Simulation summary

Calculations on wurtzite AlN with Y on 8.33% of the cation sites, with the dopants confined to every second basal plane (stress-free, Al44Y4N48 cell, single domain) with r2SCAN+rVV10 yield a clamped-ion term e33^(0) of -0.46 C/m2, an internal-strain contribution to the piezoelectric constant e33 of 2.06 C/m2 and a clamped-ion elastic modulus C33 of 443 GPa. With ωB97M-V//ωB97X-D3(BJ), we obtain for the gas-phase oxidative addition WCp2 + CH4 → WH(CH3)Cp2 (remark: this method missed its lab check on activation energies; strong spin-orbit coupling is left out) a transition-state enthalpy relative to the separated reactants at 298 K for the triplet pathway of 168.6 kJ mol⁻¹. Calculations on the dissociation of SiClBrI⁻ into SiClBr⁻ and I in the gas phase with ωB97M-V//ωB97X-D3(BJ) (remark: not checked against measurements) yield a dissociation energy at 0 K of 3.21 eV. With r2SCAN, we obtain for an In atom (bonded to 5 O and 1 H; to 5 O without the defect; 2.06 Å from the defect) at interstitial H (charge -1; as H on metal; nearest metals Zn at 1.6 Å, In at 2.1 Å, Ga at 2.3 Å, Ga at 2.9 Å and Ga at 3.0 Å) in amorphous InGaZnO$_{4}$ quenched at 270 K/ps (remark: such values missed their lab check, which had only other elements; a learned potential made the glass; usually not the lowest form at this charge; the sign means little, as η is near 1) a ¹¹⁵In C_Q of 125 MHz and a quadrupolar asymmetry of 0.96. Calculations on the reaction GeH4(g) → GeH3* + H* (dissociative adsorption; GeH3 goes to the C atom and H to the Si atom) at the two atoms of one dimer (bare Si and bare C) on clean silicon (001) surface with a 2×1 reconstruction (2.36 nm² slab cell) with HSE06-D3(BJ)//r2SCAN+rVV10 (remark: r2SCAN+rVV10 missed its lab check on barriers) yield an energy barrier measured from the adsorbed state of 0.26 eV, a transition-state energy relative to the separated reactants of -0.28 eV, an activation energy of the reverse reaction of 1.97 eV and an overall energy barrier (largest rise from any state to a later one) of 0.26 eV. Calculations on the etch step *ZrF + HF(g) → *ZrF-F + H (on 1 O) (HF splitting its H-F bond; once the site has reacted with 1 HF) on m-ZrO$_{2}$(-111), clean surface (lateral cell area of 1.33 nm²) with r2SCAN+rVV10 (remark: the saddle covers only a later part of the step) yield an interatomic Zr-F distance in the activated complex (bond made by the reaction) of 2.77 Å, an interatomic F-H distance in the activated complex (bond cleaved by the reaction) of 1.92 Å and a lower bound on the imaginary-mode wavenumber of the transition state of 89 cm^-1. With r2SCAN, we obtain for V_O in a-Ga-Zn-O (Ga:Zn = 1:2) (simulation cell of 156 atoms, sample ID 4) (remark: a learned potential made the glass; not checked against measurements; the RPA puts such levels lower in energy) a defect level +2/0 below E$_{C}$ (positive = below the CBM), with each charge state at its minimum-energy site of -0.17 eV. Calculations on an O atom (bonded to 4 Zn; 3.42 Å from the defect) at interstitial H (charge -1; as H on metal; nearest metals Zn at 1.6 Å, Zn at 1.9 Å, In at 2.7 Å, Zn at 2.9 Å and Zn at 2.9 Å) in a-In-Zn-O (cation ratio In:Zn = 1:3) with LAK on r2SCAN geometries (remark: such values missed their lab check; a learned potential made the glass; usually not the lowest form at this charge; includes a lasting rearrangement of the glass) yield a ¹⁷O C_Q of 1.49 MHz. With B2GP-PLYP-D3(BJ)//ωB97X-D3(BJ), we obtain for the gas-phase reaction e + AlH$_{2}$I → AlHI + H⁺ + 2e (remark: not checked against measurements) an E$_{th}$ (thermochemical, 0 K) of 16.97 eV. With optB88-vdW//rev-vdW-DF2, we obtain for F$_{5}$Pt [P2$_{1}$/c, #14] (remark: not checked against measurements; open d shells are described poorly without a U) a heat of formation of -1.3 eV/atom. With ωB97M-V//ωB97X-D3(BJ) (ωB97X-V for some structures), we obtain for the gas-phase oxidative addition Ru(cymene) + HI → RuH(cymene)I (cymene: p-cymene) (remark: this method missed its lab check on transition metals' reaction enthalpies) a ΔH$_{rxn}$ at 298 K of -269.9 kJ mol⁻¹, a reaction Gibbs energy Δ$_{r}$G at 100 °C and 1 bar of -209.5 kJ mol⁻¹, a reaction Gibbs energy Δ$_{r}$G at 200 °C and 1 bar of -192.6 kJ mol⁻¹, a reaction Gibbs energy Δ$_{r}$G at 300 °C and 1 bar of -175.7 kJ mol⁻¹ and a reaction Gibbs energy Δ$_{r}$G at 400 °C and 1 bar of -158.8 kJ mol⁻¹. Calculations on monoclinic (P21/c) ZrO2 with Se on 6.25% of the anion sites (fully relaxed Zr$_{32}$O$_{60}$Se$_{4}$ supercell) with PBEsol (remark: not checked against measurements) yield a pseudocubic lattice parameter, shortest axis of 5.222 Å, a b$_{pc}$ (a$_{pc}$ ≤ b$_{pc}$ ≤ c$_{pc}$) of 5.258 Å and a longest pseudocubic lattice parameter of 5.297 Å. With ωB97M-V/SMD//B3LYP-D4, we obtain for the second transition state in the aqueous cleavage of the Si-Si bond of SiF-Si across the dimer of a nine-atom cage cut from Si(100) and capped with H (a cluster model of silicon) by OH⁻ (3 further explicit waters, etchant at 1 mol/L, associative path; at this point: Si-Si breaks) a Wiberg bond index of the Si–Si bond to the leaving group of 0.27, a charge of the central Si in Knizia's intrinsic atomic orbital scheme of 1.02 e and a charge of the departing Si atom in the intrinsic atomic orbital basis of -0.37 e. Calculations on N at the Σ3 symmetric tilt boundary with (111) boundary plane and [1-10] tilt axis in fcc Cu (one segregated atom for every 0.66 nm² of boundary) with RPBE (remark: the same calculation in r2SCAN missed its lab check) yield an energy change on moving the solute from an interstitial site in bulk Cu to the most stable segregation site of -0.08 eV. With DD-r2SCAN, we obtain for the Al–C complex ($\mathrm{Al_{Zr}}$–$\mathrm{C_{O}}$) in HfO$_{4}$Zr [Pc, #7] (ordered phase of the alloy, minimum-energy defect configuration at each q) (remark: the pair may not be bound; not checked against measurements) a min eig(P$_{ij}$), elastic dipole tensor, q = -3, E$_{F}$ − E$_{VBM}$ = 0 (positive for expansion) of 1.0 eV, a middle principal elastic dipole moment at charge -3, Fermi level at VBM (sign convention: positive expands the crystal) of 10.6 eV and a maximum eigenvalue of the elastic dipole tensor P$_{ij}$ for q = -3 and E$_{F}$ = E$_{VBM}$ (positive = expansive) of 21.1 eV. Calculations on a free-standing (112) film of 6 cation layers cut from anatase (I41/amd) TiO2 (with 3 H2O taken up on each face per 29 Å² cell) with one-shot HSE06 on r2SCAN+rVV10 orbitals and geometries (remark: not checked against measurements; some molecules are loosely bound and turn easily; sensitive to the arrangement of H; one-shot gaps come out too wide in this compound; the k-mesh can miss a band edge) yield an electron affinity E$_{vac}$ − E$_{C}$ (bulk E$_{C}$, avg. of both faces) of 3.71 eV. With r2SCAN+rVV10//rev-vdW-DF2, we obtain for the reaction Ni(CH3CH(CH3)NC(CH3)NC(CH3)CH3)* → Ni* + CH3CH(CH3)NC(CH3)NC(CH3)CH3* on Al/Ni-terminated NiAl(110) (remark: the same calculation in rev-vdW-DF2 missed its lab check) a barrier height from the adsorbed reactant to the transition state of 0.84 eV. Calculations on the Al adatom on Al-terminated D513 Cu2Al3(0001) (unreconstructed surface) with RPBE + transition-state theory with r2SCAN vibrations (remark: the same calculation in r2SCAN missed its lab check on pure metals' adatoms; another, rearranged cut of this plane is lower; this ideal face wouldn't be stable in equilibrium) yield a log10 of the surface-defect hopping diffusivity in cm²/s at 300 °C of -7.7. With ωB97M(2)//PBE0-D3(BJ), we obtain for the gas-phase reaction Ru(C5Me5)2 → Ru(C5Me5) + C5Me5 (remark: not checked against measurements; far from the other functionals) a BDE at 298 K of 645.6 kJ mol⁻¹. With RPBE//rev-vdW-DF2, we obtain for AlH$_{3}$Cl adsorbed on the Ir(111) surface (remark: the same calculation in rev-vdW-DF2 missed its lab check; a bond is so stretched that an adsorbate may be little more than its pieces) a formation energy relative to Al(s), HCl(g) and H$_{2}$(g) of -4.07 eV. With r2SCAN+rVV10//rev-vdW-DF2, we obtain for the (111) facet of NiSi, Ni/Si-terminated, with adsorbed CH$_{3}$O (simulation cell of 1.16 nm² in the surface plane) (remark: not checked against measurements; the surface itself rearranges; may be far too high, as forms that rebuild the surface were set aside) an average formation energy ΔE$_{form}$ per adsorbed species at 11.2 adsorbates/nm², with gaseous CH$_{4}$, H$_{2}$O and H$_{2}$ as references of 0.63 eV. Calculations on Ti3O5 [C2/m] with optB88-vdW//rev-vdW-DF2 (remark: not checked against measurements) yield a Gibbs formation energy at 200 °C under 1 bar O$_{2}$, from solid Ti, harmonic phonons of -2.931 eV/atom, a Gibbs formation energy at 300 °C under 1 bar O$_{2}$, from solid Ti, harmonic phonons of -2.872 eV/atom and a Gibbs formation energy at 400 °C under 1 bar O$_{2}$, from solid Ti, harmonic phonons of -2.813 eV/atom. With harmonic transition-state theory on optB88-vdW//rev-vdW-DF2, we obtain for the reaction CN* → C* + N* on Si/Ti-terminated C54-TiSi2(131) (axes a < b < c) (remark: the same calculation in rev-vdW-DF2 missed its lab check on barriers; the surface itself rearranges) a log10 of the reverse reaction rate per site in s⁻¹ at unit coverages and 300 °C of -4.8. With LAK on r2SCAN geometries, we obtain for an O atom (neighbours Ga at 1.85 Å (which has 4 O), Ga at 1.94 Å (4 O), Ga at 1.98 Å (5 O); 3.49 Å from the defect) at an O vacancy (charge +1; the missing O was bonded to 3 Ga; nearest metals Ga at 1.9 Å, Ga at 2.3 Å, Ga at 2.9 Å, Ga at 3.2 Å and Ga at 3.5 Å) in a-Ga$_{2}$O$_{3}$ (remark: not checked against measurements; a learned potential made the glass; this form is never the stable one in HSE06) an isotropic ¹⁷O hyperfine constant a$_{iso}$ of -49.5 MHz, a smallest-magnitude principal component of the oxygen-17 hyperfine interaction of -40.1 MHz, a principal ¹⁷O HFCC (middle in magnitude) of -40.4 MHz and a ¹⁷O HFC tensor principal value of greatest magnitude of -68.0 MHz.